Computed values

LaPt2Sn [P6_3/mmc, #194]
functional: r2SCAN
width of hyperbolic range: 0.00 eV
mean interband ε2 from 800 to 2500 nm: 22

α-U
functional: r2SCAN
width of hyperbolic range: 0.00 eV
mean interband ε2 from 800 to 2500 nm: 84

IrPtZn5 [P4/mmm, #123]
functional: r2SCAN
width of hyperbolic range: 0.00 eV
mean interband ε2 from 800 to 2500 nm: 31

La2ZnGa4Al3 [P-4m2, #115]
functional: r2SCAN
width of hyperbolic range: 0.00 eV
mean interband ε2 from 800 to 2500 nm: 45

YNiCu2 [R3m, #160]
functional: r2SCAN
width of hyperbolic range: 0.00 eV
mean interband ε2 from 800 to 2500 nm: 36

LaMgB [Cmcm]
functional: r2SCAN
width of hyperbolic range: 0.00 eV
mean interband ε2 from 800 to 2500 nm: 34

Sr4Au3Ge [Pmm2, #25]
functional: r2SCAN
width of hyperbolic range: 0.00 eV
mean interband ε2 from 800 to 2500 nm: 25

Sc4ZnSnN2 [P-6m2, #187]
functional: r2SCAN
width of hyperbolic range: 0.00 eV
mean interband ε2 from 800 to 2500 nm: 33